DFT results

Within ωB97M-V without VV10//ωB97X-D3(BJ), gaseous VH(OEt)3 (name: triethoxohydridovanadium) (remark: not checked against measurements) is found to have a mean static electronic polarizability of 19.2 Å³.

gaseous Zr(tBu)(OMe)3 (name: (tert-butyl)trimethoxozirconium) was studied in ωB97M-V without VV10//ωB97X-D3(BJ) (remark: not checked against measurements), where its mean static electronic polarizability equals 22.3 Å³.